Simulation summary

[RPBE on r2SCAN geometries] orthorhombic TiSi2 [Fddd], Ga_i migration, axes labelled in order of increasing length, a to c (remark: not checked against measurements): migration energy along [100] = 0.43 eV, migration energy for three-dimensional diffusion = 0.55 eV, E_sol of Ga at the highest saddle point (μ_Ga = E_bulk) = 3.19 eV, true interstitial energy above the ground-state configuration on a host lattice site = 0.25 eV, activation energy for migration as a true interstitial, with no stop on a host atom's site = 0.30 eV
[a mean-field microkinetic model on r2SCAN+rVV10//rev-vdW-DF2 (worse than guessing on published processes)] thermal ALD of TaSi2 on Si-terminated TaSi2(10-12) using TaF5, Si2Cl6 and H2 in sequence, doses: 10 Pa for 2 s then 100 Pa for 10 s then 100 Pa for 10 s, with 5 s purges (remark: this model missed its lab check; some by-products' volatility is assumed; no growth of TaSi2; that may be false, as this functional puts deposition too far uphill): net growth per cycle of silicon at a deposition temperature of 100 °C = 0.00 atoms/nm², net growth per cycle of tantalum at a deposition temperature of 100 °C = 0.00 atoms/nm², net growth per cycle of silicon at a deposition temperature of 200 °C = 0.00 atoms/nm², net growth per cycle of tantalum at a deposition temperature of 200 °C = 0.00 atoms/nm², net growth per cycle of silicon at a deposition temperature of 400 °C = 0.086 atoms/nm², net growth per cycle of tantalum at a deposition temperature of 400 °C = 0.14 atoms/nm²
[DFT (PBEsol)] α-cristobalite SiO2(101) surface with 4.9 single silanol groups per nm², band of the O-H stretch of OH bonded to Hf (the 2nd highest in wavenumber of 3 such; one mode per cell) at the reacting site before the step Hf-O-H* + HfCl4 → Hf-O-HfCl3* + HCl (earlier: HfCl4 binds at O-H and loses Cl as HCl, then H2O replaces the grafted group's Cl with OH, releasing HCl (three times)), 1.6 nm² supercell (remark: not checked against measurements): IR intensity per cell with the field normal to the surface = 0.8 km/mol
[harmonic transition-state theory on optB88-vdW//rev-vdW-DF2] reaction chd* → cyclo[CH2CHCHCHCHCH]* + H* on Ru(0001) precovered with 1.9 (EtCp) per nm², 1.59 nm² cell, chd: 1,3-cyclohexadiene (remark: the same calculation in rev-vdW-DF2 missed its lab check on clean surfaces' barriers; may be too fast, as any rise to the separated fragments isn't counted): decadic logarithm of the forward rate coefficient in s⁻¹ at 200 °C = 9.9, decadic logarithm of the forward rate coefficient in s⁻¹ at 300 °C = 10.4, decadic logarithm of the forward rate coefficient in s⁻¹ at 400 °C = 10.8
[scalar-relativistic LDA] an isolated pair of neutral Xe and W atoms, lowest electronic state found, relative to the separate atoms (remark: not checked against measurements): interaction energy at a separation of 0.9 Å = 491.5 eV, interaction energy at a separation of 1 Å = 315.4 eV, interaction energy at a separation of 1.1 Å = 205.9 eV
[r2SCAN+rVV10] Br/Ge(100)-(2×1) with Br-Ge-Ge-Br dimers, etch step (*Ge)2(*GeBr)GeBr + Br2(g) → (*Ge)2GeBr2 + *GeBr2 (Br2 breaking the Ge-Ge dimer bond), 1.28 nm² supercell: μ⊥(products adsorbed) − μ⊥(initial surface) per cell, positive toward the vacuum = 0.02 e Å
[HISS] interstitial H in amorphous InGaZnO4 of low density (5.24 g/cm³) (remark: a learned potential made the glass; not checked against measurements; in r2SCAN it would probably ionise first at some sites): site-to-site standard deviation of the lowest H hopping barrier, metal-to-metal hops, q = -1 = 0.32 eV
[HSE06 hybrid DFT] N_O defect in a-In-Ga-Zn-O with a cation ratio of In:Ga:Zn = 5:1:3, fourfold O site in the pristine host with Zn at 2.10 Å and In at 2.10, 2.12 and 2.33 Å, EF = EC, ½N2 and ½O2 as references (remark: a learned potential made the glass; not checked against measurements, and a related check on crystals missed; a single hole may be bound too weakly; one site in one model): energy required to form the defect in charge state 0 = 5.05 eV